DFT results

The reaction O-GaMe2* → O-Ga(CH2)* + CH4 (hydrogen transfer between ligands; following O-H* + GaMe3 → O-GaMe2* + CH4; the grafted Ga is bonded to one O and one OH of the surface) on α-cristobalite SiO2(101) with 4.9 single silanols per nm² (1.63 nm² cell) was studied in ωB97M-V//r²SCAN+rVV10 (remark: not checked against measurements; a lower path may exist; other bonds change too), where its reverse reaction barrier relative to the adsorbed product state equals 4.42 eV.